Computed values

Calculations on the (0001) facet of CaMg$_{3}$Cu$_{3}$ (space group P6$_{3}$/m, #176) (10.6 Å film) with SG4 yield a DOS within ~0.2 eV of E$_{F}$ of 0.427 states/eV per atom. Calculations on Sc$_{2}$PtSn (space group P4/mmm, #123) with vdW-DF yield a DOS within ~0.2 eV of E$_{F}$ of 0.652 states/eV per atom and an average v$_{F}$ of 3.979 10⁵ m/s.